Task: estimate the r2SCAN+rVV10 result for tetragonal magnesium mercury cadmium selenide (MgHg2CdSe4) (I-42m).
Answer: K0 52 GPa

Task: estimate the r2SCAN+U result for monoclinic magnesium nickel oxide (Mg2NiO3) (C2/m).
Answer: K0 181 GPa

Q: What does r2SCAN+rVV10 give for pyrochlore La2Hf2O7?
A: The K0 is 179 GPa.

Task: estimate the DFT-r2SCAN result for orthorhombic SrB4O7 (Pmn21).
Answer: K0 160 GPa